DFT results

| formula | space group | system | functional | result |
|---|---|---|---|---|
| ordered Zr$_{0.5}$Ti$_{0.5}$PtSi | R3m | neutral Si monovacancy (VSi) (10-fold site), 24 atoms/cell | rSCAN | calculated widest gap in the density of states around E$_F$ 0.323 eV; calculated energy gap between occupied and unoccupied states 0.000 eV |
| Ba2 O6 Ta1 Ti1 | Fm$\bar{3}$m | neutral Ba monovacancy (VBa), 40 atoms/cell | LDA | density of electronic states g(E) within roughly 0.4 eV on either side of the Fermi level 0.186 states/eV per atom |